DFT results

* amorphous InGaZnO₄ surface carrying 6.9 × 10¹⁴ OH/cm², band of the Si-H stretch of SiH3 bonded to O (the highest in wavenumber of 3 such; one mode per cell) at the reacting site before the step O-H* + O-SiH3* → (O)2SiH2* + H2 (earlier: SiH3(NiPr2) binds at O-H and loses NiPr2 as HNiPr2), 1.2 nm² supercell: r²SCAN+rVV10 (remark: such values missed their lab check in r2SCAN+rVV10; one small patch, and a learned potential made the glass) band position (harmonic approximation) 2231 cm⁻¹, 0→1 transition wavenumber (Morse oscillator estimate) 2153 cm⁻¹, vibrational wavenumber in the harmonic approximation with hydrogen exchanged for deuterium 1606 cm⁻¹